DFT results

monoclinic Li4PbCrO6 (space group C2, no. 5) by r²SCAN -> mean Bader basin volume V_Bader of Li 3.1 Å³, mean Bader basin volume V_Bader of Pb 13.5 Å³, mean Bader basin volume V_Bader of Cr 6.8 Å³, mean Bader basin volume V_Bader of O 14.2 Å³